Simulation summary

At the r2SCAN+rVV10 level, La2CaTe4 [No. 122] shows a computed lowest direct bandgap including spin-orbit interaction of 1.28 eV.

At the r²SCAN level, ZnBa3Sb2O9 [No. 164] shows a computed lowest direct bandgap including spin-orbit interaction of 1.09 eV.

According to r²SCAN, Sn2Ir2VNb [No. 6] has a computed lowest direct bandgap including spin-orbit interaction of 0.61 eV.

According to r²SCAN, Sr5W2N7 [P-1] has a computed lowest direct bandgap including spin-orbit interaction of 1.63 eV.

According to r2SCAN+rVV10, Ra(OH)2·H2O [No. 26] has a computed lowest direct bandgap including spin-orbit interaction of 4.43 eV.

At the r²SCAN level, TiUK2N4 [No. 10] shows a computed lowest direct bandgap including spin-orbit interaction of 1.00 eV.

At the r2SCAN+rVV10 level, cubic double perovskite CuBiCs2Br6 shows a computed lowest direct bandgap including spin-orbit interaction of 1.12 eV.

According to r2SCAN+rVV10, P2Te4O13 [No. 14] has a computed lowest direct bandgap including spin-orbit interaction of 3.59 eV.